{"compound": "rhombohedral potassium azide", "space_group": "R3̄m", "method": "r²SCAN", "CBM effective mass [m0]": 1.04}
{"compound": "monoclinic O₇Sb₂Zn₂", "space_group": "C2/m", "method": "r2SCAN-L", "CBM effective mass [m0]": 0.28}
{"compound": "rhombohedral BeHg₂Te₄Zn", "space_group": "R3m", "method": "r²SCAN", "CBM effective mass [m0]": 0.05}
{"compound": "monoclinic CrInLi₂O₄", "space_group": "C2/m", "method": "PBEsol+SOC", "CBM effective mass [m0]": 0.54}
{"compound": "Rb2AsOF5", "space_group": "I4mm", "method": "SCAN", "CBM effective mass [m0]": 0.81}
{"compound": "monoclinic CFO₃Rb₂Tl", "space_group": "P2₁/m", "method": "r²SCAN", "CBM effective mass [m0]": 0.88}
{"compound": "tetragonal InLuOSe₂", "space_group": "P4/nmm", "method": "AM05", "CBM effective mass [m0]": 0.12}
{"compound": "ZnCd3Te4", "space_group": "R3m", "method": "r²SCAN", "CBM effective mass [m0]": 0.10}
{"compound": "tetragonal BaF₄Ge", "space_group": "P4/mmm", "method": "GGA-PBEsol", "CBM effective mass [m0]": 0.56}
{"compound": "Rb3SbTe3", "space_group": "R3m", "method": "MGGAC", "CBM effective mass [m0]": 0.54}
{"compound": "triclinic Br₆InRb", "space_group": "P1", "method": "r²SCAN", "remark": "doubtful", "CBM effective mass [m0]": 2.47}
{"compound": "Al5P3As2", "space_group": "R3m", "method": "r²SCAN", "CBM effective mass [m0]": 0.32}